GdCuOSe (space group P4/nmm) / LDA+U+SOC / net magnetic moment μ: 1.74 Bohr magnetons per atom
VOF(001) surface (space group P41212), film thickness 4.6 Å / DFT-HSE06 / net magnetic moment μ: 0.67 Bohr magnetons per atom
DyCuSi (space group P63/mmc) / DFT-PBEsol / net magnetic moment μ: 1.60 Bohr magnetons per atom
Fe2Co3Ni2 (space group C2/m), (100) surface, 11.5 Å film / DFT-r2SCAN / net magnetic moment μ: 1.83 Bohr magnetons per atom
CeRhPb (space group P-62m) / DFT-r2SCAN / net magnetic moment μ: 0.25 Bohr magnetons per atom
CrPd4, (001) film, about 8 Å thick, with V for the outermost Cr / DFT-HSE06 / net magnetic moment μ: 0.62 Bohr magnetons per atom
hexagonal Gd2O2S (space group P-3m1), (11-20) surface, 7.6 Å film / HSE03 / net magnetic moment μ: 2.80 Bohr magnetons per atom
FePt3Ni4 (space group Immm), (010) surface, 3.7 Å film / r2SCAN+rVV10 / net magnetic moment μ: 1.05 Bohr magnetons per atom
InCdTiCl6(11-20) surface (space group P312), film thickness 9.9 Å / DFT-r2SCAN / net magnetic moment μ: 0.11 Bohr magnetons per atom
Mg4VO5 (space group I4/m) / rMS-RPBEl (remark: not the ground state) / net magnetic moment μ: 0.30 Bohr magnetons per atom
FeCo5Pd2 (space group P3m1) / DFT-r2SCAN / net magnetic moment μ: 1.56 Bohr magnetons per atom
Li14Mn2O9 (space group P-3) / DFT-HSE06 / net magnetic moment μ: 0.40 Bohr magnetons per atom